DFT results

With r2SCAN+rVV10, we obtain for a free-standing wurtzite (P6_3mc) ZnO(0001) slab with 7 cation layers (2×2 cell, with 2 × (OH⁻ added on the positive face and H⁺ added on the negative face), doped with 1 Ga for Zn and 1 N for O per 36 Å² cell, dopants in the middle layers) (remark: not checked against measurements) a solution energy (taking up β-Ga2O3 and NH3 and giving off wurtzite ZnO and H2O) of 1.514 eV per Ga.

Calculations on a free-standing (0001) film of 7 cation layers cut from α (corundum, R-3c) Al2O3 (indexed on a 4.8 × 4.8 × 13.0 Å cell, 2×2 cell, bare, doped with 1 Ga for Al per 78 Å² cell, dopants in the outermost cation layer) with LDA on r2SCAN+rVV10 geometries (remark: not checked against measurements) yield a solution energy (taking up β-Ga2O3 and giving off corundum) of -0.533 eV per Ga and a ΔE_vac(doped) − ΔE_vac(undoped) with ΔE_vac taken as dopant-side face minus far face of -0.01 eV.

Calculations on an unsupported 6-cation-layer Hf₀.₅Zr₀.₅O₂ (101) slab cleaved from the tetragonal P42/nmc phase (Miller indices for a 3.6 × 3.6 × 5.2 Å cell, alternate Hf and Zr planes, bare, 2 Ga_Hf and 1 V_O per 45 Å² of cell area, dopants placed mid-slab) with LDA on r2SCAN+rVV10 geometries (remark: not checked against measurements; the doped film is only metastable) yield an E_sol per Ga (β-Ga₂O₃ → monoclinic HfO₂) of 0.797 eV per Ga and a vacuum-level step change abs(ΔE_vac(doped) − ΔE_vac(undoped)) of 0.06 eV.